Calculated properties

crystal; system; theory; remark; migration barrier over 10 Å from the lowest-energy site [eV]
single interstitial Co atom in a-Na₂Si₂O₅; net charge 0, mean of the cells; r²SCAN; "not checked against measurements; a learned potential made the glass; an electronic state is unsure; a lower path may be missing"; 1.86
single interstitial Ca atom in a-Ga₂O₃; net charge +2, mean of the cells; r2SCAN+rVV10 on r2SCAN geometries; "not checked against measurements; a learned potential made the glass; a lower path may be missing"; 3.39
sp²-bonded amorphous BN with a single Rh interstitial; net charge +1, mean of the cells; PBEsol on r2SCAN geometries; "not checked against measurements; the glass is a bond-switching model; the guest binds to a flaw of the glass in some cells; a saddle is unconfirmed"; 2.52
single interstitial Ag atom in a-HfSiO₄; net charge 0, mean of the cells; PBEsol on r2SCAN geometries; "not checked against measurements; a learned potential made the glass; charge or spin leaves the guest in some cells"; 1.15
an extra Ru atom in amorphous SiBCN with 8% H; charge +1, mean over cells; PBEsol on r2SCAN geometries; "not checked against measurements; the glass is a bond-switching model; the guest binds to a flaw of the glass in some cells; a lower path may be missing; charge or spin leaves the guest in some cells; an electronic state is unsure"; 2.92
single interstitial Co atom in a-As₂Se₃; net charge 0, mean of the cells; HSE06 on r2SCAN geometries; "not checked against measurements; a learned potential made the glass; an electronic state is unsure; the guest binds to a flaw of the glass in some cells; a lower path may be missing"; 1.50
single interstitial Rh atom in a-Al₂SiO₅; net charge 0, mean of the cells; r2SCAN+rVV10 on r2SCAN geometries; "not checked against measurements; a learned potential made the glass"; 1.96
single interstitial Co atom in a-Ge₂As₃Se₅; net charge 0, mean of the cells; PBEsol on r2SCAN geometries; "not checked against measurements; a learned potential made the glass; an electronic state is unsure; the guest binds to a flaw of the glass in some cells; charge or spin leaves the guest in some cells; a lower path may be missing"; 1.52
single interstitial Co atom in a-LaAlO₃; net charge 0, mean of the cells; PBEsol on r2SCAN geometries; "not checked against measurements; a learned potential made the glass"; 1.34
an extra Ni atom in borophosphosilicate glass with three B and two P to 14 Si; charge 0, mean over cells; HSE06 on r2SCAN geometries; "not checked against measurements; the glass is a bond-switching model; an electronic state is unsure"; 1.91
single interstitial W atom in a-GeSe; net charge +1, mean of the cells; r²SCAN; "not checked against measurements; a learned potential made the glass; charge or spin leaves the guest in some cells; a saddle is unconfirmed; a lower path may be missing"; 4.18
an extra Ir atom in amorphous La2Si2O7; charge +1, mean over cells; HSE06 on r2SCAN geometries; "not checked against measurements; a learned potential made the glass; a lower path may be missing"; 2.85